Compound & Space group & Functional & Result \\
\hline
C19H21NO3 & P1 & r2SCAN+rVV10 & mean Bader atomic volume of carbon 9.6 Å³; mean Bader atomic volume of hydrogen 6.1 Å³; mean Bader atomic volume of oxygen 15.9 Å³; mean Bader atomic volume of nitrogen 10.8 Å³ \\
Ba5Bi5O13 & C2, #5 & r2SCAN meta-GGA & V/N 18.3 Å³/atom \\
Ti10CSb6 & P-31m & r2SCAN meta-GGA & mean Bader atomic volume of titanium 11.9 Å³; mean Bader atomic volume of carbon 14.0 Å³; mean Bader atomic volume of antimony 27.8 Å³ \\
CaY2Ag3 & P4/mmm, #123 & r2SCAN meta-GGA & CIELAB lightness 70; a* value 9; CIELAB yellow-blue coordinate b* 6; chroma C* 11 \\